Computed values

compound, system, functional, remark, reaction energy for dissociation at 0 K [eV]
the gas-phase dissociation Sc(SiMe3)Cl2⁺ (rearranged) → Sc(SiMe3)Cl⁺ (rearranged) + Cl, -, ωB97M-V//ωB97X-D3(BJ), not checked against measurements, 3.79
the gas-phase dissociation WO2(OH)(OtBu)⁺ → WO2(OtBu)⁺ + OH, -, ωB97M-V//ωB97X-D3(BJ), not checked against measurements, 3.71
gas-phase dissociation SF3Cl⁺ (in loosely held pieces) → SF2Cl + F⁺, -, ωB97M-V//ωB97X-D3(BJ), not checked against measurements, 10.86
gas-phase dissociation HNEt2⁺ → NEt2⁺ (rearranged) + H, parent molecule: diethylamine, ωB97M-V//ωB97X-D3(BJ), not checked against measurements, 1.07
gas-phase dissociation InMe3(NHMe2)⁻ (in loosely held pieces) → InMe2(NHMe2)⁻ (as loosely held pieces) + CH3, -, ωB97M-V//ωB97X-D3(BJ), not checked against measurements; the ion is at best metastable; a dipole-bound anion wouldn't show in this basis, 1.71
the gas-phase dissociation Zn(EtCp)⁺ → Zn⁺ + EtCp, -, ωB97M-V//ωB97X-D3(BJ), not checked against measurements, 2.69
gas-phase fragmentation [W(CO)2(N2)]⁺ → [W(CO)(N2)]⁺ + CO, -, ωB97M-V//ωB97X-D3(BJ), "not checked against measurements; unsure, as CCSD(T) disagrees", 1.63
reaction AuF2⁺(g) → AuF(g) + F⁺(g), -, ωB97M-V//ωB97X-D3(BJ), "not checked against measurements; includes a large, rough spin-orbit shift", 8.36
the gas-phase dissociation WO2Br⁻ → WOBr + O⁻, -, ωB97M-V//ωB97X-D3(BJ), not checked against measurements, 8.13
"Nb(SiH3)Cl3 + Cl⁺ dissociation channel of the isolated, rearranged Nb(SiH3)Cl4⁺ ion", -, ωB97M-V//ωB97X-D3(BJ), not checked against measurements, 8.85
gas-phase dissociation SiCl3(StBu)⁺ → SiCl2(StBu) + Cl⁺, -, ωB97M-V//ωB97X-D3(BJ), not checked against measurements, 8.67
gas-phase dissociation SeMe(SH)⁺ → SeMe⁺ + SH, -, ωB97M-V//ωB97X-D3(BJ), not checked against measurements, 2.96
gas-phase dissociation BCl3(NMe3)⁺ (in loosely held pieces) → BCl2(NMe3) + Cl⁺, -, ωB97M-V//ωB97X-D3(BJ), not checked against measurements, 9.26
BH(CO)⁻(g) → BH⁻(g) + CO(g), -, ωB97M-V//ωB97X-D3(BJ), not checked against measurements, 2.84
the gas-phase dissociation TaO(OH)⁻ → TaO⁻ + OH, -, ωB97M-V//ωB97X-D3(BJ), not checked against measurements, 5.40
gas-phase dissociation HfCp(OH)2⁻ → HfCp(OH)⁻ + OH, -, ωB97M-V//ωB97X-D3(BJ), not checked against measurements, 5.31